Calculated properties

Rb₂LiNaS₂ (space group C2) / PBEsol / average Rb-site bond length (first coordination sphere): 3.235 Å